(0 0 1)-oriented orthorhombic Zr2CuSi4 surface in Cmcm, #63, film thickness 9.2 Å / DFT-r2SCAN / work function: 4.4 eV
monoclinic ZrS2Br2 in C2/m, #12, 2D sheet, 1L nanosheet / rVV10 / ionization potential: 6.3 eV
MoSi2-type Ti2Pd in I4/mmm, #139, vanadium atom occupying a palladium lattice site, 1/9 substitution / GAM (remark: doubtful: it includes the strain energy of another functional's geometry) / substitution energy: 1.3 eV
orthorhombic AgPtCuAl5 in Cmcm, #63 / DFT-PBEsol / density of states within about 0.4 eV of the Fermi level: 0.367 states/eV per atom / energy of mixing from Ag2CuAl5 and Pt2CuAl5 in the Cmmm structure: 5.794 meV/atom
(1 0 1)-oriented tetragonal Sr2SbBr surface in I41/amd, #141, film thickness 11.6 Å / WC / ionization potential: 3.1 eV
(0 1 0)-oriented monoclinic RbKN4 surface in C2/m, #12, film thickness 4.4 Å / r2SCAN+SOC / density of states within about 0.2 eV of the Fermi level: 0.801 states/eV per atom
GaAl2B2As5 in R3m, (11-20) surface, 3.8 Å film / rMS-RPBEl / ionization potential: 5.4 eV
Au2Ag7Ga2 in C2/m, (110) surface, 9.3 Å film / HISS / density of states within about 0.2 eV of the Fermi level: 0.269 states/eV per atom
A15 W, substitutional lead (12-fold site), 1/32 substitution / DFT-r2SCAN / density of states within about 0.4 eV of the Fermi level: 0.520 states/eV per atom
monoclinic Ir3RhSi4 in Pm, #6, germanium atom occupying a silicon lattice site (site 3 of 4), 1/16 substitution / r2SCAN+SOC / density of states within about 0.4 eV of the Fermi level: 0.349 states/eV per atom
orthorhombic Al7As5Sb2 in Imm2, #44 / DFT-r2SCAN / lattice constant a: 4.117 Å / lattice constant b: 28.90 Å / lattice constant c: 5.799 Å
tetragonal TaIrRhZn in I-4m2, #119, gallium atom occupying a zinc lattice site, 12.5% Ga doping / DFT-PBEsol / density of states within about 0.4 eV of the Fermi level: 0.310 states/eV per atom
orthorhombic YSc6GaN8 in Pmm2, #25, neutral scandium monovacancy (site 2 of 6), periodic cell with 32 atoms / DFT-HSE06 / calculated widest gap near the Fermi level: 1.147 eV / calculated gap between filled and empty levels: 0.000 eV
In4AlN2As3 in R3m / DFT-PBEsol / calculated band gap: 0.0 eV
monoclinic Ba3Zn2Sn2 in C2/m, #12, aluminum atom occupying a zinc lattice site, 1/8 substitution / DFT-HSE06 / density of states within about 0.4 eV of the Fermi level: 0.445 states/eV per atom
orthorhombic Ti2V2ZnAlC2 in Imm2, #44 / DFT-r2SCAN / mean distance from Ti to its 3 nearest neighbours: 2.086 Å
Sc3IrO7 in C2221, neutral O vacancy (site 4 of 5), 44-atom cell, from the pure elements / DFT-r2SCAN (remark: not the ground state) / formation energy: 2.1 eV
tetragonal AuAg2Sn in I-4m2, #119 / DFT-PBEsol / density of states within about 0.2 eV of the Fermi level: 0.237 states/eV per atom / mean Fermi velocity: 9.392 10⁵ m/s / shear modulus (Hill average): 21.03 GPa / Young's modulus (Hill average): 59.23 GPa / elastic constant C11: 131.7 GPa / elastic constant C12: 81.89 GPa
(0 1 0)-oriented orthorhombic In5P2Sb3 surface in Immm, #71, film thickness 8.7 Å / BEEF-vdW (remark: doubtful: it includes the strain energy of another functional's geometry) / surface energy: 0.4 J/m2
(1 0 0)-oriented tetragonal Hf2PtSi2 surface in P4/mbm, #127, film thickness 9.5 Å / r2SCAN+SOC / work function: 3.6 eV
(10-10)-oriented trigonal Sc3AsS2 surface in P-3m1, #164, film thickness 6.4 Å / r2SCAN+SOC / work function: 3.8 eV
orthorhombic Nb2CN in Cmc21, #36, arsenic atom occupying a nitrogen lattice site, 1/8 substitution / DFT-PBEsol / substitution energy: 4.0 eV
AgIn3Sb2Te2 in P-4m2, Hg substituting for In (next to 2 Sb and 2 Te), 1 in 12 / PET-OMat-S (machine-learned potential) / substitution energy: 0.7 eV
cubic TiMnRuSi in F-43m, #216, neutral ruthenium-on-titanium antisite defect, periodic cell with 32 atoms / DFT-PBEsol / density of states within about 0.4 eV of the Fermi level: 0.810 states/eV per atom / spin polarisation near the Fermi level: -37.86 % / net spin moment of the cell: 6.839 μB / largest spin moment on one atom: 1.136 μB
tetragonal Hf2TiTaN in P4/mmm, #123, niobium atom occupying a hafnium lattice site, 1/12 substitution / optPBE-vdW / density of states within about 0.4 eV of the Fermi level: 0.758 states/eV per atom
tetragonal Hf4ZrC2N3 in I4mm, #107, neutral nitrogen monovacancy (site 3 of 3), periodic cell with 50 atoms / DFT-r2SCAN / density of states within about 0.4 eV of the Fermi level: 0.240 states/eV per atom
tetragonal K5PtAgO2 in P4/mmm, #123 / DFT-PBEsol / density of states within about 0.4 eV of the Fermi level: 0.733 states/eV per atom
cubic Fe3Ga in Pm-3n, #223, lead atom occupying a gallium lattice site, 1/8 substitution / PBEsol+DMFT / largest lasting moment of a d shell in the paramagnet: 1.590 μB / largest instantaneous moment of a d shell: 2.246 μB
In2Ga3BAs6 in Pm / DFT-r2SCAN / median energy of the optical transitions: 3.991 eV
monoclinic NbSeBr3 in P2/c, #13, neutral niobium self-interstitial, 40 atoms per supercell, pure elements as reference / r2SCAN+D3(BJ)-ATM / formation energy: 0.4 eV
tetragonal MgSc2ZrO in P4/mmm, #123 / DFT-r2SCAN / density of states within about 0.4 eV of the Fermi level: 0.614 states/eV per atom
triclinic Co2Ni5RuGe2Si6 in P1, #1 / DFT-r2SCAN / calculated band gap: 0.0 eV